Nb2SiTe4 (space group P21/c) | r²SCAN+rVV10 | formation energy from the elements: -0.6 eV per atom
LaAgSn₂(P₂S₆)₂ (space group P1, no. 1) | HSE06 | calculated electronic band gap: 2.7 eV
La2O2Te (space group P-3m1) | HSE06 | net spin moment: 0.0 μ_B/atom
La₂InN₃ (space group C2/c, no. 15) | HSE06, on the structure from r²SCANh, of the electrons alone, at long wavelengths | n_HSE06: 2.678 | Δn (HSE06): 0.193
Na₂CdSiO₄ (space group Pc, no. 7) | r2SCAN | atomic volume: 14 Å³ per atom
Os2Ga5Al (space group Cmm2) | r2SCAN | net spin moment: 0.0 μ_B/atom
ordered Hf₀.₈₇₅Ti₀.₁₂₅O₂ (space group P1, no. 1) | Boltzmann equation in the hybrid HSE06 | proportion of lattice thermal conductivity due to interband phonon tunnelling at room temperature (Boltzmann transport, HSE06): 18.30 % | κph anisotropy ratio (max/min, 300 K, HSE06-BTE): 1.36 | phonon thermal conductivity κph at room temperature in the direction of poorest heat conduction, calculated with HSE06: 3.00 W/(m·K) | mean relative phonon linewidth at room temperature (BTE, HSE06): 2.47 % | HSE06-BTE ⟨κl⟩ at room temperature: 3.51 W/(m·K)
Ag₅Mn₄Ga₅CrTe₁₅ (space group Cm, no. 8) | r2SCAN | calculated electronic band gap: 0.1 eV
TbBiV₂W₂O₁₂ (space group Pc, no. 7) | r²SCAN+U | formation energy from the elements: -2.5 eV per atom
Tl2PdAs4Se6S2 (space group P-1) | HSE06 | calculated electronic band gap: 1.4 eV
Ba₂AgP (space group Fm3̄m, no. 225) | r²SCAN+rVV10 | formation energy from the elements: -0.8 eV per atom
Ta2O5 (space group C2) | r²SCAN+rVV10 | net spin moment: 0.0 μ_B/atom
Tl₂Ba₂Mg₁₁Sb₂F₃₄ (space group P1̄, no. 2), temperature: 300 | PBEsol | κ_lat,c (300 K, BTE, PBEsol): 1.17 W/(m·K)
Rh2Zn3 (space group I4/mmm) | r2SCAN | ρ(300 K): 8 μΩ·cm
KAg₃Sn₄Ge₃Si₃As₁₂ (space group P1, no. 1) | r²SCAN's bands fitted to HSE06's (with spin-orbit coupling) | Eg used (HSE06+SOC): 0.45 eV
Hf₅N₄ (space group P3̄m1, no. 164) | r2SCAN | bandwidth of hyperbolic dispersion: 0.00 eV | chroma in the L*a*b* color space: 10 | CIELAB L*: 80 | CIELAB a*: 4 | color coordinate b*: 9 | lowest principal plasma energy: 4.60 eV